{"formula": "bixbyite In₂O₃", "sg": "Ia3̄", "case": "vacancy-mediated Be diffusion on the In sublattice, path: the lowest for long-range travel, charge -4", "xc": "HSE06", "remark": "the pair may not be bound; a rival form or path lies close; not checked against measurements", "migration volume (positive if pressure raises the barrier) [Å³]": 1.7, "slope of the migration barrier with tensile biaxial strain in the (001) plane (minimum over orientations) [meV/%]": -75, "slope of the migration barrier with tensile biaxial strain in the (001) plane (maximum over orientations) [meV/%]": 92, "slope of the migration barrier with tensile strain under uniaxial stress along [110] (minimum over orientations) [meV/%]": -83, "slope of the migration barrier with tensile strain under uniaxial stress along [110] (maximum over orientations) [meV/%]": 40}
{"formula": "C", "sg": "Fd-3m", "case": "B migration by the vacancy mechanism, path: the lowest for long-range travel, on C's site, paired with a vacancy of C, charge -2", "xc": "PBEsol", "remark": "the pair may not be bound; the same calculation in r2SCAN missed its lab check", "migration volume (positive if pressure raises the barrier) [Å³]": -0.6, "slope of the migration barrier with tensile biaxial strain in the (001) plane (minimum over orientations) [meV/%]": 3, "slope of the migration barrier with tensile biaxial strain in the (001) plane (maximum over orientations) [meV/%]": 73, "slope of the migration barrier with tensile strain under uniaxial stress along [110] (minimum over orientations) [meV/%]": -138, "slope of the migration barrier with tensile strain under uniaxial stress along [110] (maximum over orientations) [meV/%]": 141}
{"formula": "cubic Y₂O₃", "sg": "Ia3̄", "case": "vacancy-mediated Cl diffusion on the O sublattice, path: the lowest for long-range travel, charge +3", "xc": "PBEsol", "remark": "a rival form or path lies close; not checked against measurements", "migration volume (positive if pressure raises the barrier) [Å³]": 5.2, "slope of the migration barrier with tensile biaxial strain in the (001) plane (minimum over orientations) [meV/%]": -142, "slope of the migration barrier with tensile biaxial strain in the (001) plane (maximum over orientations) [meV/%]": 43, "slope of the migration barrier with tensile strain under uniaxial stress along [110] (minimum over orientations) [meV/%]": -103, "slope of the migration barrier with tensile strain under uniaxial stress along [110] (maximum over orientations) [meV/%]": 22}
{"formula": "Rh", "sg": "Fm-3m", "case": "Pt migration by the vacancy mechanism, path: the lowest for long-range travel, on Rh's site, paired with a vacancy of Rh", "xc": "r2SCAN", "remark": "a rival form or path lies close; the same calculation in PBEsol missed its lab check", "migration volume (positive if pressure raises the barrier) [Å³]": 3.0, "slope of the migration barrier with tensile biaxial strain in the (111) plane (minimum over orientations) [meV/%]": -94, "slope of the migration barrier with tensile biaxial strain in the (111) plane (maximum over orientations) [meV/%]": -60, "slope of the migration barrier with tensile strain under uniaxial stress along [100] (minimum over orientations) [meV/%]": -132, "slope of the migration barrier with tensile strain under uniaxial stress along [100] (maximum over orientations) [meV/%]": 35}
{"formula": "w-AlN", "case": "Auᵢ diffusion, path: the lowest for long-range travel within one plane, charge -1", "xc": "HSE06", "remark": "a rival form or path lies close; not checked against measurements", "migration volume (positive if pressure raises the barrier) [Å³]": 2.8, "slope of the migration barrier with tensile biaxial strain in the (001) plane [meV/%]": -39, "slope of the migration barrier with tensile strain under uniaxial stress along [100] (minimum over orientations) [meV/%]": -34, "slope of the migration barrier with tensile strain under uniaxial stress along [100] (maximum over orientations) [meV/%]": 21}
{"formula": "fcc Ir", "sg": "Fm3̄m", "case": "vacancy-mediated In diffusion on the Ir sublattice, path: the lowest for long-range travel", "xc": "RPBE", "remark": "the same calculation in PBEsol missed its lab check", "migration volume (positive if pressure raises the barrier) [Å³]": 3.6, "slope of the migration barrier with tensile biaxial strain in the (111) plane (minimum over orientations) [meV/%]": -154, "slope of the migration barrier with tensile biaxial strain in the (111) plane (maximum over orientations) [meV/%]": -71, "slope of the migration barrier with tensile strain under uniaxial stress along [100] (minimum over orientations) [meV/%]": -183, "slope of the migration barrier with tensile strain under uniaxial stress along [100] (maximum over orientations) [meV/%]": 59}
{"formula": "wurtzite ZnO", "sg": "P6₃mc", "case": "vacancy-mediated Ga diffusion on the Zn sublattice, path: the lowest for long-range travel within one plane, charge -1", "xc": "PBEsol", "remark": "a rival form or path lies close; not checked against measurements", "migration volume (positive if pressure raises the barrier) [Å³]": -5.7, "slope of the migration barrier with tensile biaxial strain in the (001) plane [meV/%]": 95, "slope of the migration barrier with tensile strain under uniaxial stress along [100] (minimum over orientations) [meV/%]": -8, "slope of the migration barrier with tensile strain under uniaxial stress along [100] (maximum over orientations) [meV/%]": 83}
{"formula": "Ta", "sg": "Im-3m", "case": "Au migration by the vacancy mechanism, path: the lowest for long-range travel, on Ta's site, paired with a vacancy of Ta", "xc": "PBEsol", "remark": "this method missed its lab check", "migration volume (positive if pressure raises the barrier) [Å³]": 1.9, "slope of the migration barrier with tensile biaxial strain in the (110) plane (minimum over orientations) [meV/%]": -52, "slope of the migration barrier with tensile biaxial strain in the (110) plane (maximum over orientations) [meV/%]": 6, "slope of the migration barrier with tensile strain under uniaxial stress along [100] [meV/%]": -6}